Si/Ti-terminated C54-TiSi2(131) with one Si atom 2.8 Å below the surface replaced by Ni, a < b < c setting
functional: rev-vdW-DF2
remark: this method missed its lab check on pure metals
Ni-for-Si replacement energy (reference states: ferromagnetic solid for Ni, elemental solid for Si): 0.69 eV
energy change on moving the impurity to this site from an equivalent site 4.6 Å below the surface: -0.43 eV

TiSi(210) slab with one Sn atom substituted at the Ti site 0.4 Å below its Si/Ti-terminated surface, axes b < c < a, Sn relaxes off the site
functional: BEEF-vdW on rescaled rev-vdW-DF2 geometries
remark: the same calculation in rev-vdW-DF2 missed its lab check on pure metals
impurity formation energy E_form for Sn in place of Ti, relative to the elemental solids α-Sn and Ti: 1.82 eV
energy change on moving the impurity to this site from an equivalent site 5.1 Å below the surface: -2.83 eV

Ti5Si3(0001) slab with one Sn atom substituted at the Ti site 5.1 Å below its Si/Ti-terminated surface
functional: BEEF-vdW on rescaled rev-vdW-DF2 geometries
remark: the same calculation in rev-vdW-DF2 missed its lab check on pure metals
impurity formation energy E_form for Sn in place of Ti, relative to the elemental solids α-Sn and Ti: 2.16 eV

Zr_Ta in TaSi2(10-12) (Si-terminated, site depth 4.2 Å)
functional: r2SCAN+rVV10 on rescaled rev-vdW-DF2 geometries
remark: the same calculation in rev-vdW-DF2 missed its lab check on pure metals
reaction energy ΔE for host + Zr(s) → Zr-substituted host + Ta(s): 0.02 eV

Ge substituting for Zr in amorphous Zr41Si11N48, unweighted average over sites
functional: RPBE on r2SCAN geometries
remark: not checked against measurements; a learned potential made the glass
ΔE_sub, reference: bulk Ge, bulk Zr: 4.03 eV

Mg_Mo in Mo(111) (site depth 2.5 Å)
functional: BEEF-vdW on rescaled rev-vdW-DF2 geometries
remark: the same calculation in rev-vdW-DF2 missed its lab check on pure metals
reaction energy ΔE for host + Mg(s) → Mg-substituted host + Mo(s): 1.28 eV
energy change on moving the impurity to this site from an equivalent site 5.2 Å below the surface: 0.01 eV

Cu substituted for one N atom 4.8 Å below the N-terminated ε-TaN(10-11) surface
functional: BEEF-vdW on rescaled rev-vdW-DF2 geometries
remark: the same calculation in rev-vdW-DF2 missed its lab check on pure metals
defect formation energy of substitutional Cu at N site, referenced to elemental solid Cu and gaseous NH3 minus 3/2 H2: 6.50 eV

In substituting for W in amorphous W2C, unweighted average over sites
functional: RPBE on r2SCAN geometries
remark: not checked against measurements; a learned potential made the glass
ΔE_sub, reference: bulk In, bulk W: 1.95 eV

substitutional In at the Mo site 1.2 Å below the Si-terminated (10-11) surface of hexagonal MoSi2, structural relaxation displaces indium from the site
functional: rev-vdW-DF2
remark: this method missed its lab check on pure metals
formation energy of substitutional In at the Mo site relative to InH3(g) − 3/2 H2(g) and Mo(s): -0.72 eV
energy change on moving the impurity to this site from an equivalent site 4.6 Å below the surface: -3.19 eV

Na substituting for W in amorphous W36Si14N50, unweighted average over sites
functional: DFT (r2SCAN)
remark: not checked against measurements; a learned potential made the glass
ΔE_sub, reference: bulk Na, bulk W: -0.11 eV

Ir_Ru in Ru(10-11) (site depth 0.3 Å)
functional: RPBE on rescaled rev-vdW-DF2 geometries
remark: the same calculation in rev-vdW-DF2 missed its lab check on pure metals
reaction energy ΔE for host + Ir(s) → Ir-substituted host + Ru(s): -0.41 eV
energy change on moving the impurity to this site from an equivalent site 4.4 Å below the surface: -0.18 eV

one Zn_Ti substitutional defect at 2.2 Å depth under the TiN(100) surface
functional: RPBE on rescaled rev-vdW-DF2 geometries
remark: the same calculation in rev-vdW-DF2 missed its lab check on pure metals
reaction energy ΔE for host + Zn(s) → Zn-substituted host + Ti(s): 3.85 eV
energy change on moving the impurity to this site from an equivalent site 4.2 Å below the surface: -0.09 eV

tin replacing one host atom in the outermost plane of the titanium (0001) surface
functional: rev-vdW-DF2
remark: this method missed its lab check on pure metals; magnetic, but relaxed without spin
impurity formation energy E_form for Sn in place of Ti, relative to the elemental solids α-Sn and Ti: -2.31 eV

one Ni atom replacing one Al atom 2.9 Å under the Al-terminated (100) face of NiAl
functional: RPBE on rescaled rev-vdW-DF2 geometries
remark: the same calculation in rev-vdW-DF2 missed its lab check on pure metals; the clean slab may be magnetic
Ni-for-Al replacement energy (reference states: ferromagnetic solid for Ni, elemental solid for Al): 0.74 eV

Rh in place of one Pt atom in the top plane of the Pt(111) surface
functional: rev-vdW-DF2
remark: this method missed its lab check on pure metals
reaction energy ΔE for host + Rh(s) → Rh-substituted host + Pt(s): 0.33 eV
energy change on moving the impurity to this site from an equivalent site 4.6 Å below the surface: 0.38 eV